Computed values

Within DFT-HSE06, S substituting for As (next to 2 Cu and 2 Ge) in CuGe2As3 (Cm) (1 in 15) is found to have a density of states within about 0.4 eV of the Fermi level of 0.144 states/eV per atom.
the AuNiSn4(001) surface (P21/c, monoclinic) (film thickness 13.2 Å) was studied in DFT (LDA), where its work function equals 4.46 eV.
LiNbCoAl (F-43m) was studied in DFT-HSE06, where its calculated band gap equals 0.95 eV.
the GaLa2Te(11-20) surface (R-3m, rhombohedral) (film thickness 4.3 Å) was studied in DFT-PBEsol (remark: doubtful), where its density of states within about 0.2 eV of the Fermi level equals 1.042 states/eV per atom.